DFT results

Q: What does r2SCAN+rVV10 give for orthorhombic indium monosulfide in Pnnm?
A: The lattice thermal conductivity κa at 300 K from r2SCAN BTE calculations is 3.38 W m⁻¹ K⁻¹, the κ_lat,b (300 K, BTE, r2SCAN) is 5.65 W m⁻¹ K⁻¹, the κL,c(300 K) from DFT (r2SCAN) + phonon BTE is 7.94 W m⁻¹ K⁻¹, the Λ at κ_cum/κL = 0.5 (r2SCAN phonon BTE, 300 K) is 81.0 nm, the isotope-pure κph at T = 300 K, averaged over directions (BTE, r2SCAN) is 5.67 W m⁻¹ K⁻¹ and the 4-phonon to total scattering rate ratio for heat-carrying modes (phonon BTE, r2SCAN, 300 K) is 7.0 %.

Q: What does DFT-r2SCAN give for BaCu2GeSe4 in P3121?
A: The lattice thermal conductivity κa at 300 K from r2SCAN BTE calculations is 1.38 W m⁻¹ K⁻¹, the κ_lat,b (300 K, BTE, r2SCAN) is 1.38 W m⁻¹ K⁻¹, the κL,c(300 K) from DFT (r2SCAN) + phonon BTE is 1.43 W m⁻¹ K⁻¹, the Λ at κ_cum/κL = 0.5 (r2SCAN phonon BTE, 300 K) is 52.9 nm, the isotope-pure κph at T = 300 K, averaged over directions (BTE, r2SCAN) is 1.40 W m⁻¹ K⁻¹ and the 4-phonon to total scattering rate ratio for heat-carrying modes (phonon BTE, r2SCAN, 300 K) is 6.9 %.

Task: estimate the r2SCAN+rVV10 result for Sn3S4 in C2/m.
Answer: lattice thermal conductivity κa at 300 K from r2SCAN BTE calculations 1.21 W m⁻¹ K⁻¹, κ_lat,b (300 K, BTE, r2SCAN) 2.20 W m⁻¹ K⁻¹, κL,c(300 K) from DFT (r2SCAN) + phonon BTE 0.66 W m⁻¹ K⁻¹, Λ at κ_cum/κL = 0.5 (r2SCAN phonon BTE, 300 K) 6.4 nm, isotope-pure κph at T = 300 K, averaged over directions (BTE, r2SCAN) 1.33 W m⁻¹ K⁻¹ and 4-phonon to total scattering rate ratio for heat-carrying modes (phonon BTE, r2SCAN, 300 K) 17.4 %

Q: What does DFT-r2SCAN give for La2TeS2 in P-3m1?
A: The lattice thermal conductivity κa at 300 K from r2SCAN BTE calculations is 4.07 W m⁻¹ K⁻¹, the κ_lat,b (300 K, BTE, r2SCAN) is 4.07 W m⁻¹ K⁻¹, the κL,c(300 K) from DFT (r2SCAN) + phonon BTE is 4.46 W m⁻¹ K⁻¹, the Λ at κ_cum/κL = 0.5 (r2SCAN phonon BTE, 300 K) is 29.7 nm, the isotope-pure κph at T = 300 K, averaged over directions (BTE, r2SCAN) is 4.25 W m⁻¹ K⁻¹ and the 4-phonon to total scattering rate ratio for heat-carrying modes (phonon BTE, r2SCAN, 300 K) is 9.3 %.

Task: estimate the DFT-r2SCAN result for Ag2MgSiS4 in I-42m.
Answer: lattice thermal conductivity κa at 300 K from r2SCAN BTE calculations 1.38 W m⁻¹ K⁻¹, κ_lat,b (300 K, BTE, r2SCAN) 1.38 W m⁻¹ K⁻¹, κL,c(300 K) from DFT (r2SCAN) + phonon BTE 0.77 W m⁻¹ K⁻¹, Λ at κ_cum/κL = 0.5 (r2SCAN phonon BTE, 300 K) 4.1 nm, isotope-pure κph at T = 300 K, averaged over directions (BTE, r2SCAN) 1.19 W m⁻¹ K⁻¹ and 4-phonon to total scattering rate ratio for heat-carrying modes (phonon BTE, r2SCAN, 300 K) 26.5 %

Q: What does DFT-r2SCAN give for calcium selenite in R-3?
A: The lattice thermal conductivity κa at 300 K from r2SCAN BTE calculations is 1.83 W m⁻¹ K⁻¹, the κ_lat,b (300 K, BTE, r2SCAN) is 1.83 W m⁻¹ K⁻¹, the κL,c(300 K) from DFT (r2SCAN) + phonon BTE is 2.14 W m⁻¹ K⁻¹, the Λ at κ_cum/κL = 0.5 (r2SCAN phonon BTE, 300 K) is 21.8 nm, the isotope-pure κph at T = 300 K, averaged over directions (BTE, r2SCAN) is 1.94 W m⁻¹ K⁻¹ and the 4-phonon to total scattering rate ratio for heat-carrying modes (phonon BTE, r2SCAN, 300 K) is 17.7 %.

Task: estimate the DFT-r2SCAN result for ordered Cd0.2Zn0.8S in P3m1.
Answer: lattice thermal conductivity κa at 300 K from r2SCAN BTE calculations 13.09 W m⁻¹ K⁻¹, κ_lat,b (300 K, BTE, r2SCAN) 13.09 W m⁻¹ K⁻¹, κL,c(300 K) from DFT (r2SCAN) + phonon BTE 7.30 W m⁻¹ K⁻¹, Λ at κ_cum/κL = 0.5 (r2SCAN phonon BTE, 300 K) 143.5 nm, isotope-pure κph at T = 300 K, averaged over directions (BTE, r2SCAN) 11.79 W m⁻¹ K⁻¹ and 4-phonon to total scattering rate ratio for heat-carrying modes (phonon BTE, r2SCAN, 300 K) 20.2 %

Task: estimate the DFT-r2SCAN result for rocksalt strontium telluride.
Answer: lattice thermal conductivity κa at 300 K from r2SCAN BTE calculations 9.94 W m⁻¹ K⁻¹, κ_lat,b (300 K, BTE, r2SCAN) 9.94 W m⁻¹ K⁻¹, κL,c(300 K) from DFT (r2SCAN) + phonon BTE 9.94 W m⁻¹ K⁻¹, Λ at κ_cum/κL = 0.5 (r2SCAN phonon BTE, 300 K) 33.2 nm, isotope-pure κph at T = 300 K, averaged over directions (BTE, r2SCAN) 10.31 W m⁻¹ K⁻¹ and 4-phonon to total scattering rate ratio for heat-carrying modes (phonon BTE, r2SCAN, 300 K) 17.4 %